Simulation summary

At the PBEsol level, Ga2PAs (P-4m2) (biaxially strained by +1% in the (100) plane, cell otherwise fixed) shows a nearest-neighbor distance averaged over all atoms of 2.408 Å, a shortest center-to-vertex distance in the As coordination polyhedron of 2.444 Å and a longest center-to-vertex distance in the As coordination polyhedron of 2.452 Å.
According to PBEsol, ScInO3 (C2/m) (on the lattice of GaInO3) has a nearest-neighbor distance averaged over all atoms of 1.999 Å and a mean Sc-site bond distance (CN = 6) of 2.089 Å.
At the rev-vdW-DF2 level, GeSc2S2Te2 (R3m) (same cell size and shape as GeAs2S2Te2) shows a nearest-neighbor distance averaged over all atoms of 2.601 Å and a mean Sc-site bond distance (CN = 6) of 2.942 Å.
According to PBE, metallic silver (C2/m) (biaxially strained by +2.4% in the (001) plane, cell otherwise fixed) has a nearest-neighbor distance averaged over all atoms of 2.941 Å, a shortest center-to-vertex distance in the Ag coordination polyhedron of 2.941 Å and a longest center-to-vertex distance in the Ag coordination polyhedron of 2.998 Å.
According to LDA, a nanosheet of molybdenum(IV) selenide has a nearest-neighbor distance averaged over all atoms of 2.498 Å, a thickness excluding van der Waals radii of 3.310 Å, an a-axis length of 3.241 Å and a mean Se-site bond distance (CN = 3) of 2.498 Å.
At the PBE level, scandium gallium nitride (ScGaN2) (C2/m) (same cell size and shape as ScAlN2) shows a nearest-neighbor distance averaged over all atoms of 2.115 Å and a mean Ga-site bond distance (CN = 6) of 2.132 Å.
According to LDA, Ge5Si2C (P3m1) (biaxially strained by +1% in the (0001) plane, cell otherwise fixed) has a nearest-neighbor distance averaged over all atoms of 2.228 Å, a shortest center-to-vertex distance in the Ge coordination polyhedron of 2.264 Å and a longest center-to-vertex distance in the Ge coordination polyhedron of 2.452 Å.
According to LDA, tantalum niobium carbide (TaNb2C3) (Immm) (biaxially strained by +2% in the (001) plane, cell otherwise fixed) has a nearest-neighbor distance averaged over all atoms of 2.230 Å, a shortest center-to-vertex distance in the Ta coordination polyhedron of 2.219 Å and a longest center-to-vertex distance in the Ta coordination polyhedron of 2.255 Å.
According to PBE, HfMoCN (P3m1) (+2.25% shear strain between [11-20] and [0001]) has a nearest-neighbor distance averaged over all atoms of 2.186 Å, a shortest center-to-vertex distance in the N coordination polyhedron of 2.189 Å and a longest center-to-vertex distance in the N coordination polyhedron of 2.328 Å.
According to LDA, tantalum niobium carbide (Ta2NbC3) (Ima2) (same cell size and shape as Ta2NbN3) has a nearest-neighbor distance averaged over all atoms of 2.100 Å and a mean C-site bond distance (CN = 5) of 2.119 Å.
At the rev-vdW-DF2 level, Mo3VS7Se (P3m1) (biaxially strained by -1.5% in the (0001) plane, cell otherwise fixed) shows a nearest-neighbor distance averaged over all atoms of 2.395 Å, a shortest center-to-vertex distance in the Se coordination polyhedron of 2.518 Å and a longest center-to-vertex distance in the Se coordination polyhedron of 2.518 Å.
At the PBE level, cubic perovskite cesium cadmium trichloride (biaxially strained by +3% in the (001) plane, cell otherwise fixed) shows a nearest-neighbor distance averaged over all atoms of 2.926 Å, a shortest center-to-vertex distance in the Cl coordination polyhedron of 2.662 Å and a longest center-to-vertex distance in the Cl coordination polyhedron of 2.742 Å.
At the r2SCAN level, scandium aluminum nitride (Sc4Al3N7) (R-3m) (biaxially strained by +2% in the (0001) plane, cell otherwise fixed) shows a nearest-neighbor distance averaged over all atoms of 2.173 Å, a shortest center-to-vertex distance in the Al coordination polyhedron of 2.123 Å and a longest center-to-vertex distance in the Al coordination polyhedron of 2.143 Å.
At the r2SCAN level, tantalum niobium oxide (TaNbO5) (Pmn21) (uniaxially strained by +3% along [001], zero transverse strain) shows a nearest-neighbor distance averaged over all atoms of 1.891 Å, a shortest center-to-vertex distance in the O coordination polyhedron of 1.798 Å and a longest center-to-vertex distance in the O coordination polyhedron of 2.313 Å.
According to PBE, a sheet of BiSbS3 has a nearest-neighbor distance averaged over all atoms of 2.754 Å, a thickness excluding van der Waals radii of 6.583 Å, an a-axis length of 3.982 Å and an average distance from the S site to its first coordination shell of 2.833 Å.
According to PBEsol, scandium indium aluminum nitride (Sc3InAl3N7) (I4mm) (+2.25% [110]/[001] shear strain) has a nearest-neighbor distance averaged over all atoms of 2.046 Å, a shortest center-to-vertex distance in the In coordination polyhedron of 2.194 Å and a longest center-to-vertex distance in the In coordination polyhedron of 2.394 Å.